Simulation summary

| Formula | System | Functional | Remark | Result |
|---|---|---|---|---|
| hydroxylated hexagonal La2O3(0001), with 10.0 OH per nm² | surface O atom (bonded to H and La, and to Al of the adsorbate; 1.1 Å above the adsorbate-free surface's top heavy atom) beside the adsorbed product of the step O-H* + O-AlMe(OiPr)* → (O)2Al(OiPr)* + CH4 (earlier: AlMe2(OiPr) monomer binds at O-H and loses Me as CH4), coverage 0.83 per nm² | r2SCAN on r2SCAN+rVV10 geometries | one of several forms of this termination; the surface is metastable, as it has a lower form; the product may have lower forms; a little less sure, as it converged slowly | Bader charge of O (with the core hole, counting its charge) -0.84 e |
| m-hafnium dioxide | S_{O}-C_{O}, charge state +2, at the O site coordinated by 3 Hf at 2.04–2.14 Å | r²SCAN | - | Bader charge of O (one atom 4.2 Å from the defect's centre) -1.28 e; Bader charge of O (one atom 5.0 Å from the defect's centre) -1.32 e |
| α-cristobalite SiO2(101) with 4.9 Q³ silanols/nm² | surface O atom (bonded to H and Si, and to Fe of the adsorbate; level with the adsorbate-free surface's top heavy atom) beside the adsorbed product of the step O-Fe(C5H5)* + O3 → O-Fe(C5H5O3)* (earlier: FeCp2 binds at O-H and loses Cp as CpH), surface coverage 0.61 nm⁻² | r2SCAN on r2SCAN+rVV10 geometries | the product may have lower forms | Bader charge of O (ground state) -1.45 e |